First-principles data

MnRuAs<sub>4</sub> [P2/m] was studied in r2SCAN+DMFT at 600 K with a fixed double counting, paramagnetic, where its DMFT gap in the paramagnetic phase equals 0.0 eV and its largest instantaneous local magnetic moment along one axis from DMFT equals 2.45 μB.
Within DFT-r2SCAN, Sr<sub>4</sub>Zn<sub>3</sub>Si [Pmm2] is found to have a bulk modulus K of 29 GPa.
YZrGa [I4/mmm] was studied in DFT-r2SCAN, where its formation energy per atom equals -0.53 eV/atom.
V<sub>4</sub>SiC<sub>2</sub> [Cmcm] was studied in DFT-r2SCAN, where its formation energy per atom equals -0.61 eV/atom.
Mn<sub>5</sub>RhAs<sub>3</sub> [Amm2] was studied in DFT-r2SCAN, where its atomic volume equals 15.5 Å^3/atom.
MnNbOF5·4H2O [P2_1] was studied in DFT-HSE06, where its theoretical smallest direct band-gap energy E<sub>g</sub>,dir equals 3.41 eV.
Within PBEsol+DMFT at 600 K with a fixed double counting, Fe5GaGe2 [I4/mmm] is found to have a magnetic-ion character at the poorer band edge in DMFT, set to 0 if gapless or if a wide band determines the gap of 0.00 %.
Within the RPA on formation and cohesion (on r2SCAN's orbitals), L12 MnPt3 [Pm-3m] is found to have a cohesive energy in the random-phase approximation of 5.31 eV/atom.